Simulation summary

crystal & symmetry & case & functional & remark & result \\
\hline
La2AlO4 & I4/mmm & - & r²SCAN & - & average volume per atom 13 Å^3/atom \\
Ta$_8$Ag$_7$NaO$_{24}$ & Pm & - & at 0 K, r2SCAN & - & largest clamped electro-optic coefficient 65.42 pm/V; largest clamped electro-optic figure of merit n³r/ε with ε along the field 5.85 pm/V; clamped (n³r)_max 888.9 pm/V \\
HgAg$_3$ & Pm$\bar{3}$m & (100) surface & r²SCAN & - & surface energy σ 0.9 J/m² \\
SnCs$_2$H$_2$F$_4$ & I4/mmm & - & r2SCAN+rVV10 & - & average volume per atom 20 Å^3/atom \\
IrSc$_3$ & Cmcm & - & optB86b-vdW & - & enthalpy of formation -0.6 eV atom⁻¹ \\
W$_6$SrBr$_6$Cl$_8$ & R$\bar{3}$ & (11$\bar{2}$0) surface & r²SCAN & - & surface energy σ 0.2 J/m² \\
NaTeO$_3$ & R3 & (01$\bar{1}$5) surface & r²SCAN & - & surface energy σ 0.4 J/m² \\
AlYCaGe$_2$ & Pnma & - & r²SCAN & - & electrical resistivity due to phonon scattering at room temperature in the direction of highest conductivity, calculated with r²SCAN 29.44 μΩ cm; resistivity anisotropy ρ$_{max}$/ρ$_{min}$ (r2SCAN) 1.17; ρ$_{ph}$(77 K) from Ziman's formula with r2SCAN 4.39 μΩ cm; temperature coefficient of the phonon-limited resistivity at room temperature in r2SCAN 0.367 % per K; Drude momentum relaxation time at room temperature calculated with r²SCAN 21.5 fs; Drude plasma frequency calculated with r2SCAN 2.70 eV \\
SnTh$_3$O$_8$ & P2/c & - & r²SCAN & - & magnetic moment per atom 0.0 Bohr magnetons per atom \\
Ag2PdO3 & R3c & (10-11) surface & r²SCAN & may be polar & surface energy σ 0.8 J/m² \\
Al$_3$Cs$_3$OSe$_4$S & P2$_1$/c & - & r²SCAN & - & r2SCAN electronic dielectric constant 3.53 \\
Li$_2$CN$_2$ & I4/mmm & - & HSE & - & computed electronic band gap 4.9 eV \\
HgBi$_2$Se$_2$S$_2$ & R$\bar{3}$m & - & r2SCAN+D4 & - & computed electronic band gap 0.7 eV \\
SnBaS$_3$ & Pnma & temperature: 900, bands: hse06, carriers: holes, doping: 19 & strained cells' stresses (r2SCAN) & - & longitudinal modulus M passed to AMSET 88 GPa \\
MnBeB3 & P21/m & spin-orbit: if heavy & r²SCAN & - & lowest principal value of ρ$_e$-ph at room temperature from r2SCAN with any correction for spin-orbit interaction 18.69 μΩ cm; ρ$_{max}$/ρ$_{min}$ over directions (r2SCAN, SOC-corrected where applicable) 6.74; Ziman resistivity ρ$_e$-ph at T = 77 K (r²SCAN plus SOC correction, if any) 2.21 μΩ cm; temperature coefficient of the phonon-limited resistivity at room temperature 0.523 % per K; r2SCAN Drude scattering time τ of electrons at room temperature, including any SOC correction 27.9 fs; r²SCAN intraband plasma frequency with spin-orbit coupling correction, if any 2.05 eV \\
Nb$_3$TeI$_7$ & P6$_3$mc & - & r2SCAN+D4 & - & magnetic moment per atom 0.0 Bohr magnetons per atom \\